DFT results

We ran LDA on MgCdZn5O7 (R3m) and found that its mean electron effective mass is 0.17 m_e.
We ran r2SCAN+rVV10 on Ti2MoWS2Te6 (Cm) and found that its mean distance from Mo to its 6 nearest neighbours is 2.722 Å and its mean distance from W to its 6 nearest neighbours is 2.722 Å.
We ran PBEsol on monoclinic GaAl6P3As4 (C2/m) and found that its formation energy is -0.26 eV/atom.
We ran AM05 on monoclinic Rb2SiF2Cl4 (C2/m) and found that its volume is 24.5 Å³/atom.
We ran PBEsol on HfZr2N3 (P-6m2) (on the lattice of HfNb2N3) and found that its resistivity from phonons at 300 K (in the basal plane) is 18.53 μΩ cm, its resistivity from phonons at 300 K (along c) is 7.339 μΩ cm, its electron-phonon coupling constant λ is 0.354 and its electrons' mean free path at 300 K is 9.958 nm.
When tetragonal BSi2P (I-42d) (at 6 GPa) is calculated with HSE06 (remark: without LO-TO splitting), the highest zone-center phonon frequency is 822 cm-1.
We ran SevenNet-0 (machine-learned potential) on cubic K2ZrTeO6 (Fm-3m) and found that its bulk modulus is 145 GPa.
When trigonal LaAlGa2 (P-3m1) is calculated with HSE06 (remark: without LO-TO splitting), the highest zone-center phonon frequency is 285 cm-1.
When rhombohedral ordered Mg0.2Cd0.8Se (R3m) (+1.2% biaxial strain in the (0001) plane) is calculated with PBEsol, the theoretical band gap is 0.71 eV.
When rhombohedral Ca2Rh3Ni (R-3m) (-1% uniaxial strain along [1-100]) is calculated with r2SCAN+rVV10, the density of states within about 0.2 eV of the Fermi level is 0.808 states/eV per atom, the energy relative to the unstrained cell is 0.842 meV/atom and the uniaxial stress, positive in tension is -1.582 GPa.
We ran HISS on hexagonal CuYGe (P6_3mc) and found that its bulk modulus is 80 GPa.
We ran LDA on orthorhombic HfZrN (Pmn2_1) (remark: doubtful: it includes the strain energy of another functional's geometry) and found that its formation energy is -1.52 eV/atom.